DFT results

Al4P2AsSb(11-20) surface in R3m, t_film = 4.1 Å
functional: GGA-PBE
electron affinity χ: 3.69 eV

In2Ga3AlSb5As in Cm
functional: r²SCAN
cell volume per atom: 29.9 A^3/atom

HfTaSe3Te in Pm, neutral Te-on-Se antisite (site 4 of 6), 24-atom cell
functional: PBE+D3(BJ)
electronic DOS in a window of about ±0.4 eV centered on the Fermi energy: 0.417 states/eV per atom

Sc4YN5 in C2/m, V_{Sc}× (site 2 of 2), vs. pure elements, 50 atoms/cell
functional: MACE-MPA-0 (machine-learned potential)
formation energy: 7.52 eV